{"compound": "clean Ru(0001)", "system": "reaction Ru(acac)2(CO)2 → Ru(acac)2(CO)* + CO* (Ru(acac)2(CO)2 = bis(acetylacetonato)dicarbonylruthenium) at a full inhibitor layer of bis(dimethylamino)dimethylsilane (bound by SiMe2(NMe2)2 → SiC6H17N2* + ½ H2; 1.9 per nm²), less one molecule per cell,, 1.57 nm² supercell", "method": "r2SCAN+rVV10", "shorter active Ru-C distance in the transition state [Å]": 1.86, "longer reacting Ru-C distance at the transition state [Å]": 2.54}
{"compound": "amorphous Al2O3 surface with 7.2 F atoms per nm²", "system": "reaction Hf(OtBu)4 → Hf(OtBu)3* + OtBu* (Hf(OtBu)4 = tetrakis(tert-butoxo)hafnium), 2.22 nm² supercell", "method": "r2SCAN+rVV10", "remark": "this method missed its lab check on barriers; a higher saddle may lie on the way; an unconfirmed saddle; one patch of a glass that a learned potential made; the slab has a lower form", "TS energy relative to separated reactants [eV]": -2.56}
{"compound": "2×1 reconstruction of Si(100) with one OH and one H coadsorbed on each dimer and OH at the same end of every dimer in a row", "system": "reaction O-H* + MoCl5 → O-MoCl4* + HCl, lateral cell area 1.18 nm², under 10 Pa of gas", "method": "transition-state theory on r2SCAN+rVV10", "remark": "this method missed its lab check on sticking probabilities; a lower, reacted state exists; includes a surface proton's move; other bonds change too", "log10(net TOF / s⁻¹) at 150 °C, without competing reactions": 4.2, "log10(net TOF / s⁻¹) at 250 °C, without competing reactions": 4.1, "log10(net TOF / s⁻¹) at 350 °C, without competing reactions": 4.1, "log10(net TOF / s⁻¹) at 450 °C, without competing reactions": 4.1}
{"compound": "clean Cu(111)", "system": "reaction [C3H2N2]H* + HfCl4 → [C3H2N2]HfCl3* + HCl at a full inhibitor layer of imidazole (bound by imidazole → C3H3N2* + ½ H2; 6.1 per nm²), 1.48 nm² supercell", "method": "rev-vdW-DF2//r2SCAN+rVV10", "remark": "not checked against measurements", "TS energy relative to separated reactants [eV]": 1.88, "activation energy from the adsorbed state [eV]": 2.28, "reaction energy from the separated reactants to the separated products [eV]": 1.77}
{"compound": "TiN(111), with a full layer of NH in the places of the next N versus amorphous Si3N4 with 4.3 NH2 and 4.3 NH per nm²", "system": "initial uptake of MoF6 with no inhibitor, precursor partial pressure 10 Pa", "method": "transition-state theory on r2SCAN+rVV10 (no better than guessing on published processes)", "remark": "this method missed its lab check on sticking probabilities; first steps on ideal surfaces, not a film's selectivity; one patch of a glass that a learned potential made; the limits are for a further step that takes 1 s or no time; the slab has a lower form; this approach missed its lab check on selectivity; uptake on NH-covered TiN may be too high", "lower limit of log10 of the uptake rate on NH-covered TiN over that on Si3N4 (550 °C)": 0.3, "upper limit of log10 of the uptake rate on NH-covered TiN over that on Si3N4 (550 °C)": 1.7}
{"compound": "amorphous WO3 with 4.1 OH per nm² (a model of tungsten's native oxide), carrying the product of O-H* + Ru(EtCp)(dmpd) → O-Ru(EtCp)* + Hdmpd", "system": "reaction Ru(EtCp)* + H2 → RuH* + EtCpH, 1.46 nm² cell, gas at 10 Pa", "method": "transition-state theory on HSE06-D3(BJ)//r2SCAN+rVV10", "remark": "not checked against measurements; a lower path may exist; one patch of a glass that a learned potential made; the precursor's own reaction is doubtful; with estimated vibrations", "Arrhenius activation energy of the reaction from the adsorbed state at 250 °C [eV]": 1.27, "log10 of the rate constant from the adsorbed state in s⁻¹ at 250 °C": 0.9, "log10 of the back-reaction rate constant in s⁻¹ at 250 °C": 7.2, "log10 of the forward turnover frequency in s⁻¹ at 250 °C, neglecting the reverse reaction": -5.6}
{"compound": "α-cristobalite SiO2(101) with a surface NH2 density of 4.9 nm⁻²", "system": "reaction N-H* + Ru(tmm)(CO)3 → N-Ru(CO)3(tmm·H)* (Ru(tmm)(CO)3 = tricarbonyl(trimethylenemethane)ruthenium), 1.63 nm² supercell", "method": "ωB97M-V//r2SCAN+rVV10", "remark": "r2SCAN+rVV10 missed its lab check on barriers; a lower path may exist; the slab has a lower form; the surface is metastable, as it has a lower form", "activation energy from the adsorbed state [eV]": 1.33, "TS energy relative to separated reactants [eV]": 0.73}
{"compound": "amorphous MoO3 slab with a surface OH density of 4.1 per nm², modeling the native oxide on molybdenum", "system": "tricarbonyl(trimethylenemethane)ruthenium adsorbed on a full inhibitor layer of butylphosphonic acid (bound by BuPO3H2 + OH* → PC4H10O3* + H2O; 3.4 per nm²), 1.46 nm² supercell", "method": "transition-state theory on r2SCAN+rVV10", "remark": "not checked against measurements; one patch of a glass that a learned potential made; with estimated vibrations", "log10 of the molecular desorption rate constant in s⁻¹ at 150 °C": 12.4}
{"compound": "a-HfO2 (6.7 OH/nm²)", "system": "reaction O-H* + Hf(NMe2)4 → O-Hf(NMe2)3* + HNMe2 (Hf(NMe2)4 = tetrakis(dimethylamido)hafnium) at a full inhibitor layer of FC6H4NH2 (bound by FC6H4NH2 + OH* → C6H5NF* + H2O; 3.3 per nm²), 1.19 nm² supercell", "method": "HSE06-D3(BJ)//r2SCAN+rVV10", "remark": "not checked against measurements; a surface atom is drawn up, over an unknown barrier; from a constrained structure, not a true saddle; one patch of a glass that a learned potential made; the inhibitors move aside, over an unknown barrier", "TS energy relative to separated reactants [eV]": 0.31, "activation energy from the adsorbed state [eV]": 1.16, "transition-state energy difference between the inhibited and uninhibited surfaces (inhibited − uninhibited, each at its best site) [eV]": 2.36}
{"compound": "amorphous Si3N4 with 4.3 NH2 and 4.3 NH per nm², carrying the product of N-H* + Ru(cymene)(chd) → N-Ru(cymene)(chd·H)*", "system": "H2 adsorbed, 1.16 nm² supercell", "method": "HSE06-D3(BJ)//r2SCAN+rVV10", "remark": "not checked against measurements; one patch of a glass that a learned potential made; the reference surface relaxed to a lower form; the slab has a lower form", "molecular adsorption energy (negative if bound) [eV]": -0.14}
{"compound": "pristine (110) surface of NiAl", "system": "reaction [C4H9S]* + Hf(NMe2)4 → NMe2* + [C4H9S]Hf(NMe2)3 (Hf(NMe2)4 = tetrakis(dimethylamido)hafnium) at a full inhibitor layer of butanethiol (bound by BuSH → C4H9S* + ½ H2; 6.5 per nm²), lateral cell area 0.92 nm², under 10 Pa of gas", "method": "transition-state theory on optB88-vdW//r2SCAN+rVV10", "remark": "not checked against measurements; a higher saddle may lie on the way; a surface atom is drawn up, over an unknown barrier; an inhibitor lifts off the surface, over an unknown barrier; from a constrained structure, not a true saddle; includes a rearrangement of the surface; the products lie above the transition state; the top may be a constrained point on the way into the layer; with estimated vibrations", "log10 of the back-reaction rate constant in s⁻¹ at 250 °C": 11.2, "lg of the reactive collision probability at the surface at 250 °C": -22.5}
{"compound": "amorphous-like RuO2 layer on Ru(0001) with 3.8 surface OH per nm² (modelling Ru's native oxide)", "system": "reaction O-H* + HfCpCl3 → O-HfCl3* + CpH (HfCpCl3 = trichloro(cyclopentadienyl)hafnium), 1.57 nm² supercell", "method": "rev-vdW-DF2//r2SCAN+rVV10", "remark": "r2SCAN+rVV10 missed its lab check on barriers; a structure isn't fully relaxed; its electronic state is in doubt; one patch of a glass that a learned potential made", "TS energy relative to separated reactants [eV]": -0.55}